## Cs2ScCl5 (P4/mmm), Hf substituting for Sc, 1 in 4
DFT-LDA results
remark: doubtful: it includes the strain energy of another functional's geometry
substitution energy: 2.14 eV

## rutile tin dioxide (P4$_2$/mnm, #136), phosphorus on the oxygen site, 3.12% P-doped
WC results
remark: doubtful
computed widest gap near the Fermi level: 0.343 eV
lab value: SnO2 (P42/mnm): band gap 3.5 eV (n-type electrode)

## cubic Laves phase NbCr$_2$
LAK results
density of states within about 0.4 eV of the Fermi level: 0.958 states/eV per atom

## RbKAuSb (P2$_1$/m, #11), cesium on the rubidium site, site fraction 1/8
r²SCAN results
computed widest gap near the Fermi level: 1.161 eV
computed gap between filled and empty levels: 1.161 eV